Computed values

Crystal & Symmetry & Method & Remark & Net magnetic moment [μB per atom] \\
\hline
Mo₄ReP₅ & Amm2 & r2SCAN meta-GGA & - & 0.00 \\
Ga2Al3Ge3Te4 & Pmn21 & r2SCAN+rVV10 & - & 0.00 \\
Ag₃RhBr₆ & P2₁/c & r2SCAN meta-GGA & - & 0.00 \\
YTiRh & P4/nmm & r2SCAN meta-GGA & - & 0.00 \\
CaNdNi2 & Pmma & r2SCAN meta-GGA & 4f moments left out & 0.00 \\
thorium nitride fluoride & Pnma & r2SCAN meta-GGA & - & 0.00 \\
ordered Cs₀.₂₅K₀.₇₅F & Pm-3m & r2SCAN meta-GGA & - & 0.00 \\
NaPd₃H₂ & Cmmm & r2SCAN+rVV10 & - & 0.00 \\
LiLa2RuAs & R3m & r2SCAN meta-GGA & - & 0.00 \\
D03 LaMg₃ & - & r2SCAN+rVV10 & - & 0.00 \\
lanthanum mononitride & R3m & HSE06 hybrid DFT & - & 0.00 \\
KTl₃O₂F₄ & Pmc2₁ & GGA-PBE & - & 0.00 \\
RaSeS & C2/m & r2SCAN+rVV10 & - & 0.00 \\
Ba₃Ir₄Sb₄ & I-43m & r2SCAN+rVV10 & - & 0.18 \\
ScAl(BO₃)₂ & R-3 & r2SCAN meta-GGA & - & 0.00 \\
ScMg₂ & P-3m1 & GGA-PBE & - & 0.13 \\